Calculated properties

r2SCAN predicts that GaZn2PtLa in Imm2, #44 (remark: metallic, and in good metals electrons carry most of the heat) has a Pugh's ratio B/G of 4.19, a longitudinal speed of sound of 3.70 km/s, a speed of sound (transverse waves) of 1.57 km/s, a Debye sound velocity v_D of 1.78 km/s, a Debye temperature of 196 K and an amorphous limit of the lattice thermal conductivity of 0.52 W m-1 K-1.
r2SCAN+U predicts that RbLiUCl6 in P-31c has a depth of the other spin channel's band edge below the valence band maximum of 1.53 eV and an E_CBM(opposite spin) − E_CBM of 0.92 eV.